Calculated properties

Task: estimate the LAK on r²SCAN geometries result for an O atom (neighbours Zn at 1.92 Å (which has 3 O), In at 2.14 Å (6 O), In at 2.16 Å (4 O), Zn at 2.16 Å (4 O); 2.55 Å from the defect) at an O vacancy with one H 2.6 Å away (charge 0; as H on metal; the missing O was bonded to 3 In and 1 Zn; the metals nearest to the vacant site are In at 1.8 Å, Zn at 1.9 Å, In at 2.2 Å, In at 2.7 Å and In at 3.4 Å) in non-crystalline In-Zn oxide of metal composition In:Zn = 2:1 (remark: a learned potential made the glass; the structure isn't a minimum in HSE06; it may ionize in a larger cell; this form is never the stable one in HSE06).
Answer: N_s↑ − N_s↓ in the atom's PAW sphere 0.005 electrons and spin-up minus spin-down p occupancy of the atom's PAW sphere 0.051 electrons

Q: What does DFT-PBEsol give for the band of the bend of OH bonded to Si (mixed with the Si-O stretch of OH bonded to Si; motion of the slab's own bonds; 2 modes per cell) at the reacting site after the step O-H* + MoO2Cl2 → O-MoO2Cl* + HCl on Si0.5Ge0.5(100) with OH on the Si atom and H on the Ge atom of every dimer, alternating sides along the row (supercell cross-section 1.2 nm²) (remark: one random arrangement of the alloy; the product may have lower forms)?
A: The intensity-weighted band center in the harmonic approximation is 922 1/cm.

Task: estimate the r²SCAN with HSE06 band edges result for Pd on B's site in cubic BAs in F-43m.
Answer: ZPL position for electron capture by a center of charge +1 1.20 eV

Q: What does r²SCAN+rVV10 give for one H2 molecule in GeO2 (amorphous) (at one cell's bottleneck, in a ring of 7 Ge and 7 O atoms, centred 2.31 Å from the nearest atom of the undisturbed glass, closest contact H to O 2.49 Å, at the transition state) (remark: a learned potential made the glass; one of the path's saddles is unconfirmed, so the barrier may be too low)?
A: The highest harmonic frequency from the guest-only partial Hessian is 4400 1/cm, the 2nd highest harmonic frequency of the guest (host atoms fixed) is 530 1/cm, the harmonic vibrational frequency of the guest's 3rd highest mode with the glass atoms frozen is 400 1/cm, the 4th highest harmonic vibrational wavenumber of the guest in the rigid glass is 320 1/cm and the 5th highest harmonic vibrational wavenumber of the guest in the rigid glass is 240 1/cm.

Q: What does DD-r²SCAN + one-dimensional multiphonon theory with HSE06 coupling give for substitutional Sb on the N site in w-AlN (spin-polarized, total moment 0 μB at charge state 0 and 1 μB at charge state -1) (remark: such values missed their lab check badly, and real capture can be far faster)?
A: The electron-capture cross section of the 0 charge state at room temperature, direct multiphonon process is 5.3e-15 cm².

Q: What does RPBE give for Mn diffusion along the coincidence interface of Cu(001) with TiN(001) (13:9 coincidence cell, rotation angle 33.7°, TiN strained by 1.5% and 1.5%) (remark: the same calculation in r2SCAN missed its lab check; an idealized interface; may depend on the cell's width)?
A: The migration barrier of the Mn_Cu–V_Cu complex in the [110] direction is 1.14 eV, the migration barrier of the Mn_Cu–V_Cu complex in the [-110] direction is 1.14 eV, the manganese interstitial or interstitialcy migration barrier in the [110] direction is 1.23 eV and the manganese interstitial or interstitialcy migration barrier in the [-110] direction is 1.23 eV.

Q: What does rev-vdW-DF2 give for CHOH adsorbed on (CH3)3CN-precovered Mo(321) with 3.0 (CH3)3CN per nm² (cell cross-section 1.67 nm^2) (remark: this method missed its lab check on clean surfaces; the layer rearranges into a lower form than its reference; the search may have missed a lower arrangement of the layer)?
A: The formation energy relative to CH4(g), H2O(g) and H2(g) is 1.16 eV.

Task: estimate the r²SCAN+rVV10 result for an isolated Co atom adsorbed on Ir(111) covered by two pseudomorphic Cu overlayers (remark: the added element's arrangement is assumed).
Answer: adatom–Cu bond length (shortest) at the lowest-barrier diffusion transition state 2.32 Å, transition-state height above the clean surface's topmost atom, for the lowest-barrier hop 1.65 Å, QTAIM (Bader) charge at the saddle point of the lowest-barrier hop 0.12 e and absolute Hirshfeld spin moment of the adatom at the saddle point of the easiest hop 2.15 μ_B